4H-SiC, v_Si–Fᵢ pair, 4H polytype, charge -2, spin 1/2, on the quasi-cubic site of Si, about Cs symmetry, nucleus: Si with 4 C at 1.82 to 1.90 Å, 1.82 Å from the atom with the most spin, mean of 2 alike by DD-PBE0 on HSE06 geometries => N↑ − N↓ in the atom's Voronoi cell 0.005 electrons
beta-Si3N4 (space group P63/m), Ti on Si's site next to a vacancy of N, charge -2, spin 1/2, on the N site with 3 Si at a mean 1.74 Å, about Cs symmetry, nucleus: Si with 4 N at 1.68 to 1.75 Å, 3.29 Å from the atom with the most spin by HSE => N↑ − N↓ in the atom's Voronoi cell 0.005 electrons, s-orbital spin population in the atom's PAW sphere 0.003 electrons, spin-up minus spin-down p occupation in the atom's PAW sphere 0.003 electrons
w-AlN, Ge_N, charge +2, spin 3/2, about C3v symmetry, nucleus: Al with 4 N at 1.85 to 1.94 Å and 1 Al at 2.61 Å, 4.63 Å from the atom with the most spin, mean of 3 alike by r2SCAN on HSE06 geometries => N↑ − N↓ in the atom's Voronoi cell 0.010 electrons
Si-I, Co_Si, charge -1, spin 1, about Cs symmetry, nucleus: Si with 1 Co at 2.31 Å and 3 Si at 2.34 to 2.35 Å, 2.31 Å from the atom with the most spin by HSE => N↑ − N↓ in the atom's Voronoi cell 0.053 electrons, s-orbital spin population in the atom's PAW sphere 0.002 electrons, spin-up minus spin-down p occupation in the atom's PAW sphere 0.004 electrons, d-projected spin magnetization within the atom's PAW sphere 0.002 electrons
InGaZnO₄ (space group P2/m, No. 10), v_Ga–Hᵢ pair, Ga and Zn ordered in rows, charge -1, spin 1/2, about C1 symmetry, nucleus: O with 2 Ga at 1.89 to 2.18 Å and 2 Zn at 1.98 to 1.99 Å, 2.55 Å from the atom with the most spin by r2SCAN on HSE06 geometries (remark: this charge is never the stable one) => N↑ − N↓ in the atom's Voronoi cell 0.089 electrons
alpha-quartz SiO₂ (space group P3₂21, No. 154), Al_Si–As_Si pair, charge +1, spin 1/2, about C1 symmetry, nucleus: Al with 4 O at 1.68 to 1.81 Å, part of the defect, 1.81 Å from the atom with the most spin by PBEsol on HSE06 geometries (remark: HSE06, which gave the structure, may spread the hole too far) => N↑ − N↓ in the atom's Voronoi cell -0.008 electrons
monoclinic HfO₂, Ti_Hf, charge -1, spin 1/2, about C1 symmetry, nucleus: Hf with 7 O at 2.07 to 2.26 Å, 3.42 Å from the atom with the most spin by r2SCAN on HSE06 geometries => N↑ − N↓ in the atom's Voronoi cell 0.004 electrons
ordered Hf₀.₅Zr₀.₅O₂ (space group Pc, No. 7), Al_Hf, polar orthorhombic phase, Hf and Zr in alternate (001) planes, charge 0, spin 1/2, about C1 symmetry, nucleus: Hf with 7 O at 2.01 to 2.44 Å, 2.44 Å from the atom with the most spin by HSE (remark: a lower, rearranged state exists) => N↑ − N↓ in the atom's Voronoi cell -0.008 electrons, d-projected spin magnetization within the atom's PAW sphere -0.007 electrons
cubic InP (space group F-43m, No. 216), v_P, charge +2, spin 1/2, about C3v symmetry, nucleus: P with 4 In at 2.51 to 2.59 Å, 5.05 Å from the atom with the most spin, mean of 3 alike by HSE (remark: this charge is never the stable one) => N↑ − N↓ in the atom's Voronoi cell 0.016 electrons, spin-up minus spin-down p occupation in the atom's PAW sphere 0.007 electrons, d-projected spin magnetization within the atom's PAW sphere 0.001 electrons
cubic Y₂O₃ (space group Ia-3, No. 206), N_O, charge 0, spin 1/2, about C1 symmetry, nucleus: Y with 5 O at 2.24 to 2.35 Å and 1 N at 2.32 Å, 2.32 Å from the atom with the most spin by HSE => N↑ − N↓ in the atom's Voronoi cell -0.003 electrons, s-orbital spin population in the atom's PAW sphere -0.001 electrons, spin-up minus spin-down p occupation in the atom's PAW sphere -0.003 electrons, d-projected spin magnetization within the atom's PAW sphere -0.006 electrons, Nf↑ − Nf↓ in the atom's PAW sphere 0.002 electrons
hexagonal La₂O₃, v_La, charge 0, spin 1/2, about C1 symmetry, nucleus: La with 7 O at 2.28 to 2.81 Å, 4.03 Å from the atom with the most spin by PBEsol on HSE06 geometries (remark: a lower, rearranged state exists; the state is in doubt) => N↑ − N↓ in the atom's Voronoi cell -0.001 electrons